rock-salt CaO with 2 Sr for Ca in 16 formula units, one quasi-random cell, stress-free; GGA-PBEsol (remark: not checked against measurements); energy relative to 0.875 rock-salt CaO + 0.125 rock-salt SrO: 29.1 meV per formula unit